First-principles data

According to r2SCAN+rVV10, the etch step (*Si)2SiF2 + Br2(g) → (*Si)SiBrF2 + *SiBr (Br2 breaking the Si-Si back bond; once the site has reacted with 1 F2) on Si(100)-2×1 with the dangling bond of every dimer atom saturated by one F (in-plane cell area of 1.18 nm²) (remark: its k-points omit Γ, so the gap may be too wide) has an energy of the highest occupied state of the initial slab, referenced to vacuum of -6.76 eV and a lowest unoccupied level of the slab relative to the vacuum level before reaction of -5.31 eV.

At the r2SCAN+rVV10 level, the etch step (*N)2SiF2 + HCl(g) → (*N)SiClF2 + *NH (HCl breaking the Si-N back bond; once the site has reacted with 1 HF) on β-Si3N4(10-10) with surface group densities of 4.5 nm⁻² for NH2 and 4.5 nm⁻² for NH (in-plane cell area of 1.32 nm²) (remark: not checked against measurements; a proton is already shared or passed in the adsorbed state) shows an adsorption energy E_ads before reaction (negative = exothermic) of -1.26 eV.

At the harmonic transition-state theory on RPBE//rev-vdW-DF2 level, the reaction TiCpCl3* + Si* → TiCpCl2* + SiCl* on Si-terminated C54-TiSi2(111) precovered with 8.8 Si per nm² (A = 1.82 nm²) (remark: the saddle has no imaginary mode on a rigid slab; the surface itself rearranges; the search may have missed a lower arrangement of the layer; may be too fast, as any rise to the separated fragments isn't counted) shows a log10 k_fwd (s⁻¹ per site, unit coverages) at 200 °C of -9.3, a log10 k_fwd (s⁻¹ per site, unit coverages) at 300 °C of -5.7 and a log10 k_fwd (s⁻¹ per site, unit coverages) at 400 °C of -3.2.

At the r2SCAN+rVV10 on rescaled rev-vdW-DF2 geometries level, Rh in place of one Si atom 0.3 Å below the Ni/Si-terminated NiSi(111) surface (axes b < a < c, Rh relaxes off the site) (remark: the same calculation in rev-vdW-DF2 missed its lab check on pure metals; a host atom moved far off its site) shows an E_sub (Rh replacing Si, solid Rh and Si as references) of 0.84 eV and a segregation energy E_seg with respect to the same type of site at a depth of 4.9 Å (negative if this site is favoured) of -0.93 eV.

At the rev-vdW-DF2//r2SCAN+rVV10 level, the reaction Cu* + Cl* + Htfac(g) → Cu vacancy + Cu(tfac)(g) + HCl(g) (tfac = trifluoroacetylacetonate) at a top Cu atom (originally bonded to 3 Cl) on CuCl(110) (1.60 nm² cell) (remark: r2SCAN+rVV10 missed its lab check on which materials etch; the whole slab distorted, so it may not be the real surface) shows a ΔE_overall per atom removed of 2.67 eV.

According to harmonic transition-state theory on r2SCAN+rVV10//rev-vdW-DF2, Si3H8* dissociation into SiH3SiH2SiH2* and H* on the Si-terminated (112) surface of tetragonal MoSi2 with 14.5 preadsorbed F atoms per nm² (A = 1.24 nm²) (remark: the same calculation in rev-vdW-DF2 missed its lab check on clean surfaces' barriers; the layer has a lower arrangement that the search missed; the barrier may be far too high, as the path may not begin at the reactant's lowest pose; the surface itself rearranges; counts from the reactant's rearranged layer; the top may be too high, as its layer is in a higher form than the reactant's; may include a further rebuilding of the surface) has a base-10 logarithm of the reaction probability per incident gas molecule at 300 °C, if not blocked by the layer of -14.5.

At the harmonic transition-state theory on RPBE//rev-vdW-DF2 level, the reaction HfCp2(NH)Cl* → HfCp2Cl* + NH* on Hf/N-terminated HfN(100) (remark: a lower path, on which other bonds change too, may exist; the barrier may be too low, as DFT didn't follow the whole path; the barrier may be far too high, as the path may not begin at the reactant's lowest pose) shows a log10(k_f/s⁻¹) at 200 °C of -5.2, a log10(k_f/s⁻¹) at 300 °C of -2.1, a log10(k_f/s⁻¹) at 400 °C of 0.1 and a base-10 logarithm of the per-site reverse rate constant in s⁻¹ at 300 °C and unit coverages of 6.5.

According to TASK, an O vacancy with added 2 H near the interface of SiO2 on 4H-SiC(11-20) (0.6 Å into the amorphous SiO2 from interface 1) (remark: one site in one model; one charge is only metastable; the passivant doesn't stay bonded at the defect; a nearby site is lower; a lower state of another sort isn't counted; the defect moves or rebonds away from this site; the same calculation in HSE06 missed its lab check) has a thermodynamic transition level ε(+2/+1) relative to the 4H-SiC valence band maximum of -1.26 eV.

At the DD-PBE0 on HSE06 geometries level, a complex of a beryllium-on-silicon substitution and a fluorine interstitial defect in 4H-SiC (4H polytype, charge 0, spin 1/2, on the hexagonal site of Si, about Cs symmetry, nucleus: Si with 4 C at 1.85 to 1.91 Å, 1.85 Å from the atom with the most spin, mean of 2 alike) shows a Voronoi spin population of the atom of 0.005 electrons.

According to HSE06 hybrid DFT, an O vacancy with 2 H atoms added near the interface between Al2O3 and GaN(0001) (4.8 Å into amorphous Al2O3 from interface 1 (Ga face, (0001), of GaN)) (remark: one site in one model; not checked against measurements) has a binding energy (positive if bound) relative to 2 separate atoms of interstitial H 5.1 Å into the amorphous Al2O3 (Fermi level at the CBM of GaN) of 0.63 eV.

According to HSE06 on r2SCAN+rVV10 geometries, a free-standing ZrO2 slab (parent phase: antipolar orthorhombic Pbca, orientation: (100), cation layers: 6) (top and bottom surfaces each with 2 additional O bonded as peroxide per 27 Å² in-plane cell, indices in the 10.1 × 5.3 × 5.1 Å basis) (remark: not checked against measurements; the bare film is only metastable) has an oxygen adsorption energy E_ads per adatom in the peroxo configuration, with respect to the clean film and O2 (exothermic if negative) of 0.273 eV and an ionization energy shift with respect to the bare film (referenced to the bulk band edge, average of both faces) of 1.83 eV.

According to RPBE//rev-vdW-DF2, BH2Cl(a) → BHCl(a) + H(a) on the Mo(111) facet (remark: the barrier may be far too high, as the path may not begin at the reactant's lowest pose; a reactant or product has no intact minimum) has an activation barrier relative to the adsorbed reactant of 0.49 eV.